DFT-PBE predicts that v_P^{×} (site 2 of 5) in trigonal Ga6P5As (No. 156) (36-atom cell, from the pure elements) (remark: doubtful: it includes the strain energy of another functional's geometry) has a formation energy of 2.77 eV.

r2SCAN+D3(BJ) gives trigonal ordered SnS1.5Se0.5 (No. 156) a lattice constant a of 3.700 Å and a lattice constant c of 12.06 Å.

EAM (force field) predicts that rhombohedral AgAl6 (No. 148) has a volume of 16.7 Å³/atom.

r2SCAN+D4 predicts that the (001) facet of orthorhombic Th2CeO6 (No. 71) (5.8 Å film) has a surface energy of 1.60 J/m2.

DFT (r2SCAN) gives a film, in (110) orientation, of ScS (scandium monosulfide) (about 9 Å thick) a work function of 2.94 eV.

PBE0@PBE predicts that the (11-20) facet of rhombohedral ZnSiN2 (zinc silicon nitride) (No. 160) (9.2 Å film) has a calculated band gap of 3.18 eV.

DFT-PBEsol gives the (101) facet of tetragonal CoNiSi4 (No. 123) (12.3 Å film) a work function of 4.96 eV.

RPBE gives a film, in (001) orientation, of PdAl (about 7 Å thick, with Ge for the outermost Al) a work function of 4.18 eV.

WC predicts that a film, in (001) orientation, of ordered Hf0.5Ti0.5O2 (about 7 Å thick (on the ordered crystal's own axes)) has an ionization potential of 7.07 eV.

DFT-PBEsol gives the (001) facet of C54 titanium disilicide (4.3 Å film) a surface energy of 2.07 J/m2.

GFN1-xTB (tight binding) predicts that monoclinic TaW2ZrSeS7 (No. 6) (remark: doubtful: it relaxed to a cell whose proportions differ from the given one's by over 8%) has a volume of 18.1 Å³/atom.

DFT-PBEsol predicts that orthorhombic Fe2CoNi (No. 47) (remark: without LO-TO splitting) has a highest zone-center phonon of 313 cm-1.

DFT-PBEsol gives cubic Na3CoF6 (sodium hexafluorocobaltate(III)) (No. 225) a volume of 13.3 Å³/atom.

DFT (LDA) gives tetragonal MnFeNi2Pt4 (No. 139) (remark: doubtful: it includes the strain energy of another functional's geometry) a formation energy of -0.16 eV/atom.

DFT-PBE gives Ga_Si (site 1 of 5) in monoclinic W3GeSi5 (No. 8) (1 in 15) (remark: doubtful: it includes the strain energy of another functional's geometry) a substitution energy of 0.57 eV.

DFT-PBE gives the (001) facet of monoclinic HfWO4 (No. 4) (10.4 Å film) a surface energy of 2.03 J/m2.

DFT-PBEsol gives Ge2S3Se (P1) a static dielectric constant of 9.8.

DFT-PBE predicts that the (11-20) surface of Ni2SbTe2 (P63/mmc) (5.8 Å film) has a density of states within about 0.4 eV of the Fermi level of 0.826 states/eV per atom.

PBE+D3(BJ) gives a 2D slab of trigonal BeCl2 (beryllium chloride) (No. 164) (3 layers) an electron affinity of 1.71 eV.

WC gives the (001) surface of rutile CrO2 (P42/mnm) (5.8 Å film) a surface energy of 1.54 J/m2.

r2SCAN+SOC gives v_W^{×} (site 2 of 3) in monoclinic TaW3GeSi7 (No. 8) (36-atom cell, from the pure elements) (remark: doubtful: it includes the strain energy of another functional's geometry) a formation energy of 3.55 eV.

SevenNet-l3i5 (machine-learned potential) gives monoclinic Ge4CoSi11 (No. 8) (close pair) an interaction energy of the pair (negative for attraction) of 0.794 eV.

DFT-PBE predicts that the (110) surface of La2AuZn (P4/mmm) (5.4 Å film) has a density of states within about 0.2 eV of the Fermi level of 1.438 states/eV per atom.

DFT (LDA) predicts that the (11-20) facet of trigonal Al3As2Sb (No. 156) (8.3 Å film) has an electron affinity of 4.23 eV.

PBE+D3(BJ) predicts that a 2D slab of orthorhombic Ta2NiS5 (tantalum nickel sulfide) (No. 63) (2 layers) has a mean distance to the nearest neighbour of 2.341 Å, a height between the outermost atoms of 10.15 Å and a mean spacing of the layers of 6.030 Å.

DFT (LDA) predicts that the (11-20) facet of rhombohedral Ca2N (dicalcium nitride) (No. 166) (8.9 Å film) has a density of states within about 0.2 eV of the Fermi level of 0.356 states/eV per atom.

PBE+D3(BJ) gives a 2D slab of 3R-tantalum disulfide (No. 160) (1 layer) a density of states within about 0.2 eV of the Fermi level of 0.743 states/eV per atom.

DFT (LDA) predicts that Cd_Ga in tetragonal In2GaAlN4 (No. 82) (1 in 4) (remark: doubtful) has a net spin moment of the cell of 0.000 μB and a largest spin moment on one atom of 0.000 μB.

DFT-PBE predicts that a neutral Li interstitial in Mg4CdS5 (Cm) (30-atom cell) (remark: doubtful: the moment doesn't fit the electron count, so bands are partly filled on this k-mesh) has a net spin moment of the cell of 0.556 μB and a largest spin moment on one atom of 0.030 μB.

AM05 predicts that Zn3CdO4 (P-43m) has a volume of 12.7 Å³/atom.

DFT (r2SCAN) predicts that GeBiSbTe4 (P2) has a formation energy of -0.05 eV/atom.

DFT (LDA) predicts that the (001) facet of wolframite-type scandium tantalate (No. 13) (10.1 Å film) has an electron affinity of 3.79 eV.